Calculated properties

* monoclinic TiRuO3 in Cc: DFT-PBE (remark: doubtful) hole mass (harmonic mean over directions) 2.077 m_e
* rhombohedral B2NP in R3m: MS2 hole mass (harmonic mean over directions) 0.329 m_e
* tetragonal Mg5S2Se2Te in I-4m2: PBE+D3(BJ) hole mass (harmonic mean over directions) 0.641 m_e
* orthorhombic GeZr2SiO8 in Cmm2: TASK hole mass (harmonic mean over directions) 2.010 m_e
* cubic Cs2NaBiI6 in Fm-3m, +1.5% (111) biaxial strain, out-of-plane dimension fixed: DFT-PBE (remark: doubtful) hole mass (harmonic mean over directions) 1.119 m_e
* orthorhombic SnGeO2 in Cmc2_1: SCAN hole mass (harmonic mean over directions) 0.959 m_e
* K4AgAuSbAs in Cm: DFT-PBEsol hole mass (harmonic mean over directions) 1.393 m_e
* monoclinic AlB2N3 in Cm: DFT (LDA) hole mass (harmonic mean over directions) 1.035 m_e
* monoclinic NaBiO2 in C2/c: PBE+D4 hole mass (harmonic mean over directions) 0.453 m_e
* tetragonal Li2TaNbO6 in P4/mmm: DFT-PBEsol (remark: doubtful) hole mass (harmonic mean over directions) 1.696 m_e
* monoclinic InGa2N3 in Cm, +2% (100) biaxial strain: DFT-PBE hole mass (harmonic mean over directions) 0.171 m_e, energy relative to the unstrained cell 8.540 meV/atom, mean in-plane stress, positive in tension 5.217 GPa
* In2AlGaN4 in P3m1, -0.8% uniaxial strain along [11-20]: DFT-PBEsol hole mass (harmonic mean over directions) 0.261 m_e, energy relative to the unstrained cell 0.564 meV/atom, uniaxial stress, positive in tension -1.627 GPa
* zinc-blende ZnSe in F-43m, +3.6% biaxial strain in the (001) plane: LDA (VWN) hole mass (harmonic mean over directions) 0.174 m_e; vs experiment: unstrained ZnSe (F-43m): hole mass 0.6 m_e (density-of-states)
* tetragonal Rb2HgF4 in I4/mmm: DFT-r2SCAN hole mass (harmonic mean over directions) 0.856 m_e
* cubic ZrOS in P2_13: DFT-PBE hole mass (harmonic mean over directions) 0.655 m_e
* Pb2ZrTiO6 in P4mm, -1% uniaxial strain along [100]: DFT-PBE (remark: doubtful) hole mass (harmonic mean over directions) 0.573 m_e
* Tl2N2O3S3 in Pm: DFT-PBEsol hole mass (harmonic mean over directions) 1.016 m_e
* monoclinic GaAlN2 in Cm: PBEsol+D3(BJ) hole mass (harmonic mean over directions) 0.592 m_e
* cubic SnSiO4 in F-43m: DFT-PBEsol (remark: doubtful) hole mass (harmonic mean over directions) 2.162 m_e
* Pb2ZrHfO6 in Pmm2: DFT-PBEsol (remark: doubtful) hole mass (harmonic mean over directions) 0.559 m_e
* orthorhombic tridymite (SiO2) in C222_1, uniaxially strained by +4.5% along [010]: DFT-PBEsol (remark: doubtful) hole mass (harmonic mean over directions) 2.144 m_e
* PbZn2SeTe2 in Cm: DFT-r2SCAN hole mass (harmonic mean over directions) 0.476 m_e
* monoclinic Hf4SSe7 in Cm: PBE+D3(BJ) (remark: doubtful: the gap is so narrow that the bands may be inverted) hole mass (harmonic mean over directions) 0.284 m_e
* Al12As9SbP2 in Pm: DFT-PBEsol hole mass (harmonic mean over directions) 0.249 m_e
* monoclinic Ge3Si3N8 in Pm: SCAN hole mass (harmonic mean over directions) 1.283 m_e
* orthorhombic TiSiO4 in Cmmm: MS2 hole mass (harmonic mean over directions) 1.826 m_e
* monoclinic KH2PO3Te in Cm, uniaxially strained by -1.2% along [010]: DFT-r2SCAN (remark: doubtful) hole mass (harmonic mean over directions) 1.867 m_e
* Sn6SiO8 in P63mc, -1.6% biaxial strain in the (0001) plane: DFT-PBEsol (remark: doubtful) hole mass (harmonic mean over directions) 1.141 m_e
* Mg3Cd2O5 in I4/mmm: vdW-DF-cx hole mass (harmonic mean over directions) 0.705 m_e
* Ge5Si11 in Pm, +0.5% biaxial strain in the (001) plane: DFT-PBE hole mass (harmonic mean over directions) 0.157 m_e, energy relative to the unstrained cell 0.669 meV/atom, mean in-plane stress, positive in tension 0.974 GPa
* orthorhombic TlBr in Cmcm: GLLB-SC hole mass (harmonic mean over directions) 0.520 m_e; vs experiment: TlBr (cubic, Pm-3m): hole mass 0.7 m_e (polaron)
* Y2Ni2SiTe in R3m: DFT-PBEsol hole mass (harmonic mean over directions) 0.348 m_e